Na3Ra5Pt [I4mm]
functional: PBEsol
logarithmic mean energy of the phonons that couple: 4.6 meV
product of λ and the phonons' mean square energy: 9 meV²

C15b Cu5Zr
functional: PBEsol
logarithmic mean energy of the phonons that couple: 15.7 meV
London penetration depth without defects: 59 nm
coherence length without defects: 362 nm
spread of the superconducting gap over the Fermi surface: 52 %
product of λ and the phonons' mean square energy: 155 meV²

HfBeB [Pmmm]
functional: PBEsol
logarithmic mean energy of the phonons that couple: 31.2 meV
London penetration depth without defects: 44 nm
coherence length without defects: 384 nm
spread of the superconducting gap over the Fermi surface: 44 %
product of λ and the phonons' mean square energy: 1084 meV²

Ir2BeSi [Fm-3m]
functional: PBEsol
logarithmic mean energy of the phonons that couple: 12.0 meV
product of λ and the phonons' mean square energy: 98 meV²

Ca2Cu2Ga [Immm]
functional: PBEsol
logarithmic mean energy of the phonons that couple: 13.3 meV
product of λ and the phonons' mean square energy: 73 meV²

AlCaSiH [P4/nmm, #129]
functional: PBEsol
logarithmic mean energy of the phonons that couple: 20.0 meV
product of λ and the phonons' mean square energy: 245 meV²

maslovite (PtBiTe)
functional: PBEsol
logarithmic mean energy of the phonons that couple: 8.1 meV
London penetration depth without defects: 62 nm
coherence length without defects: 542 nm
spread of the superconducting gap over the Fermi surface: 73 %
product of λ and the phonons' mean square energy: 57 meV²

BiHfMg [I4/mmm, #139]
functional: PBEsol
logarithmic mean energy of the phonons that couple: 11.7 meV
product of λ and the phonons' mean square energy: 36 meV²

NbPbSe2 [P-6m2, #187]
functional: PBEsol
logarithmic mean energy of the phonons that couple: 11.1 meV
London penetration depth without defects: 60 nm
coherence length without defects: 272 nm
spread of the superconducting gap over the Fermi surface: 69 %
product of λ and the phonons' mean square energy: 161 meV²

AlZnBa2Ge2 [P-6m2, #187]
functional: PBEsol
logarithmic mean energy of the phonons that couple: 5.2 meV
London penetration depth without defects: 111 nm
coherence length without defects: 36 nm
spread of the superconducting gap over the Fermi surface: 85 %
product of λ and the phonons' mean square energy: 121 meV²

Zr2HfN3 [R-3m, #166]
functional: PBEsol
logarithmic mean energy of the phonons that couple: 33.2 meV
London penetration depth without defects: 53 nm
coherence length without defects: 148 nm
spread of the superconducting gap over the Fermi surface: 36 %
product of λ and the phonons' mean square energy: 985 meV²

ZnBeZr [P6_3mc, #186]
functional: PBEsol
logarithmic mean energy of the phonons that couple: 19.9 meV
product of λ and the phonons' mean square energy: 197 meV²